First-principles data

We ran DFT-r2SCAN on As2SbTe2S [P-3m1] and found that its formation energy is 0.21 eV/atom.
When CsRbCl2 [P4/mmm] is calculated with DFT-PBE, the formation energy is -1.93 eV/atom.